Simulation summary

According to r2SCAN, from the Fermi surface, Pt5Si3 in Fmmm, No. 69 has a ⟨ħω_p⟩ of 5.93 eV. At the r2SCAN, from the Fermi surface level, RuCuZn4 in Amm2, No. 38 shows a ⟨ħω_p⟩ of 5.08 eV. According to r2SCAN, from the Fermi surface, Pa3Ru2RhSn3 in P-62m has a ⟨ħω_p⟩ of 1.88 eV. According to r2SCAN, from the Fermi surface, NbIn4 in Im-3m, No. 229 has a ⟨ħω_p⟩ of 2.76 eV. At the r2SCAN, from the Fermi surface level, KTa2RuSe3 in P21/m shows a ⟨ħω_p⟩ of 1.71 eV. At the r2SCAN, from the Fermi surface level, Ti3Al in P6_3/mmc, No. 194 shows a ⟨ħω_p⟩ of 2.26 eV. At the r2SCAN, from the Fermi surface level, TiIn3 in I4/mmm, No. 139 shows a ⟨ħω_p⟩ of 3.98 eV. At the r2SCAN, from the Fermi surface level, Zn2GaAl3 in Cmcm shows a ⟨ħω_p⟩ of 8.37 eV.